Rh-Au-Sn compound RhAuSn2 (space group No. 164), (11-20) surface plane, 10.4 Å thin film
functional: DFT (PBEsol)
calculated band gap: 0.00 eV

Mn-Fe-Ni compound MnFe4Ni (space group No. 38), (010) surface plane, 4.2 Å thin film
functional: DFT (PBEsol)
remark: doubtful
surface energy: 2.68 J/m2

Mg-Pd-Ga compound Mg3PdGa (space group No. 59)
functional: optB88-vdW
calculated band gap: 0.00 eV

Zr-Mn-Au compound Zr3Mn2Au (space group No. 123), neutral missing zirconium atom (14-fold site), 24-site supercell, all Δμ = 0 relative to the elemental phases
functional: hybrid DFT (HSE06)
remark: doubtful: it includes the strain energy of another functional's geometry
defect formation energy: -2.98 eV

SrIrCoSi2 (space group I-4m2), (100) surface, 6.0 Å film
functional: DFT (r2SCAN)
surface energy: 1.64 J/m2

Mg3Cd2Zn2O7 (space group Cm), Cu substituting for Mg (site 3 of 3), 1 in 9
functional: TASK
net spin moment of the cell: 1.002 μB
largest spin moment on one atom: 0.661 μB

scandium hafnium nitride ScHfN (space group No. 156), neutral missing hafnium atom, cell size N_atoms = 27
functional: hybrid DFT (HSE06)
density of states within about 0.4 eV of the Fermi level: 0.474 states/eV per atom

CuInGa3 (space group P21/m), (010) surface, 3.9 Å film
functional: hybrid DFT (HSE06)
remark: doubtful
work function: 4.24 eV